We ran DFT (PBEsol) on diffusion of the Si vacancy along the (211) twin boundary in C11b MoSi2 (remark: not checked against measurements) and found that its segregation energy referenced to the identical defect in bulk MoSi2 (negative values favor segregation) is -0.86 eV.